According to HSE06, the Ag_Ni defect (4-fold site) in orthorhombic Ca2Ni3GaSi4 (C222, no. 21) (1 out of 9) has a substitutional energy of 0.6 eV.

According to mBEEF, tetragonal AuCuIn4 (P4/mmm, no. 123) has a near-Fermi-level density of states (DOS, window half-width ≈ 0.4 eV) of 0.342 states/eV per atom.

At the r2SCAN level, tetragonal YAuO(100) surface (P4/nmm, no. 129) (7.6 Å slab) shows an E_surf of 1.0 J/m2.

According to PET-OMAD-S (machine-learned potential), orthorhombic HfTa2C2 (Immm, no. 71) has a formation energy of -0.8 eV atom⁻¹.